PBEsol run on CuBaGe (P63/mmc) finished: modulus of rigidity (G) = 21 GPa, elastic modulus = 56 GPa
r2SCAN run on cobalt(III) phosphate (Cmcm) finished: modulus of rigidity (G) = 71 GPa, elastic modulus = 172 GPa
r2SCAN run on Ga4SrO7 (C2/c) finished: modulus of rigidity (G) = 37 GPa, elastic modulus = 100 GPa
r2SCAN run on Cu2CaSiS4 (I-42m) finished: modulus of rigidity (G) = 17 GPa, elastic modulus = 47 GPa
r2SCAN run on Ni6CuZnN2 (Pm-3m) finished: modulus of rigidity (G) = 67 GPa, elastic modulus = 183 GPa
r2SCAN+U run on MnBaP2O7 (P-1) finished: modulus of rigidity (G) = 28 GPa, elastic modulus = 72 GPa
PBEsol run on NbScN2 (P63/mmc) finished: modulus of rigidity (G) = 204 GPa, elastic modulus = 493 GPa
r2SCAN+rVV10 run on CdMg3CaTe5 (P21) finished: modulus of rigidity (G) = 9 GPa, elastic modulus = 26 GPa
r2SCAN run on Hf3GaGd2N3 (Cmcm) finished: modulus of rigidity (G) = 110 GPa, elastic modulus = 268 GPa
r2SCAN run on Al3FeZrSc (R3m) finished: modulus of rigidity (G) = 81 GPa, elastic modulus = 194 GPa
r2SCAN run on InHg2Ag2 (P-3m1) finished: modulus of rigidity (G) = 5 GPa, elastic modulus = 14 GPa
r2SCAN run on W2BiO6 (C2/c) finished: modulus of rigidity (G) = 86 GPa, elastic modulus = 215 GPa